Simulation summary

formula & system & functional & remark & C_Q(¹⁷O) [MHz] \\
\hline
amorphous InGaZnO4 of low density (5.53 g/cm³) & O atom (bonded to 1 Ga and 3 Zn; to 1 Ga and 2 Zn without the defect; 3.55 Å from the defect) at an O vacancy holding one H (charge +1; as H on metal; the missing O was bonded to 1 Ga and 2 Zn; nearest metals Ga at 1.7 Å, Zn at 1.8 Å, Zn at 2.4 Å, Zn at 3.3 Å and Zn at 3.4 Å) & HSE06 on r2SCAN geometries & such values missed their lab check; a learned potential made the glass & 4.40 \\